{"formula": "Ti₃Tc/amorphous alumina", "xc": "DFT (r2SCAN)", "remark": "a learned potential made the glass; this method failed a lab check: effective work function on HfO₂", "effective work function [eV]": 3.768}
{"formula": "crystalline ZrAlN₂/amorphous alumina", "xc": "DFT (r2SCAN)", "remark": "a learned potential made the glass; this method failed its lab check", "effective work function [eV]": 3.149}
{"formula": "ReRh/amorphous silica", "xc": "DFT (r2SCAN)", "remark": "a learned potential made the glass", "effective work function [eV]": 4.347, "Φm of the separated electrode [eV]": 4.516, "unrelaxed work of separation [J m-2]": 0.697}
{"formula": "largely disordered LaZr on amorphous ZrO2", "xc": "DFT (r2SCAN)", "remark": "a learned potential made the glass; this method failed its lab check", "effective work function [eV]": 3.564}
{"formula": "largely disordered NiTi on amorphous ZrO2", "xc": "DFT (r2SCAN)", "remark": "a learned potential made the glass; this method failed its lab check", "effective work function [eV]": 3.719}
{"formula": "crystalline W₃AlC₄/amorphous hafnium oxide, with 4.5 interfacial O atoms per nm²", "xc": "DFT (r2SCAN)", "remark": "a learned potential made the glass; this method failed its lab check", "effective work function [eV]": 4.185}
{"formula": "largely disordered LaTl/amorphous alumina", "xc": "DFT (r2SCAN)", "remark": "a learned potential made the glass; this method failed its lab check", "effective work function [eV]": 2.955}
{"formula": "Ni₃In/amorphous alumina", "xc": "DFT (r2SCAN)", "remark": "a learned potential made the glass; this method failed a lab check: effective work function on HfO₂", "effective work function [eV]": 4.055}
{"formula": "MoOs on amorphous HfO2", "xc": "DFT (r2SCAN)", "remark": "a learned potential made the glass; this method failed a lab check: effective work function on HfO₂", "effective work function [eV]": 4.027}
{"formula": "Tl₃Cu/amorphous hafnium oxide", "xc": "DFT (r2SCAN)", "remark": "a learned potential made the glass; this method failed a lab check: effective work function on HfO₂", "effective work function [eV]": 3.813}
{"formula": "largely disordered AlHf/amorphous alumina, with 7 interfacial O atoms per nm²", "xc": "DFT (r2SCAN)", "remark": "a learned potential made the glass; this method failed its lab check", "effective work function [eV]": 3.452}
{"formula": "AlZr/amorphous silica", "xc": "DFT (r2SCAN)", "remark": "a learned potential made the glass", "effective work function [eV]": 3.795, "Φm of the separated electrode [eV]": 3.850, "unrelaxed work of separation [J m-2]": 1.105}
{"formula": "crystalline Nb₃Pd/amorphous hafnium oxide", "xc": "DFT (r2SCAN)", "remark": "a learned potential made the glass; this method failed its lab check", "effective work function [eV]": 4.012}
{"formula": "Cd₃Si/amorphous zirconia", "xc": "DFT (r2SCAN)", "remark": "a learned potential made the glass; this method failed a lab check: effective work function on HfO₂", "effective work function [eV]": 3.955}
{"formula": "W₃Sr/amorphous silica", "xc": "DFT (r2SCAN)", "remark": "a learned potential made the glass", "effective work function [eV]": 3.086, "Φm of the separated electrode [eV]": 2.403}
{"formula": "crystalline MoNi/amorphous hafnium silicate, with 2 interfacial O atoms per nm²", "xc": "DFT (r2SCAN)", "remark": "a learned potential made the glass; this method failed its lab check", "effective work function [eV]": 4.485}
{"formula": "crystalline Cr₃Ir/amorphous hafnium oxide", "xc": "DFT (r2SCAN)", "remark": "a learned potential made the glass; this method failed its lab check", "effective work function [eV]": 4.223}
{"formula": "Ni₃Pt/amorphous hafnium silicate", "xc": "DFT (r2SCAN)", "remark": "a learned potential made the glass; this method failed a lab check: effective work function on HfO₂", "effective work function [eV]": 4.732}
{"formula": "crystalline MoWN₂/amorphous hafnium silicate", "xc": "DFT (r2SCAN)", "remark": "a learned potential made the glass; this method failed its lab check", "effective work function [eV]": 4.763}
{"formula": "crystalline Ta₃WC₄/amorphous zirconia, with 4.5 interfacial O atoms per nm²", "xc": "DFT (r2SCAN)", "remark": "a learned potential made the glass; this method failed its lab check", "effective work function [eV]": 5.063}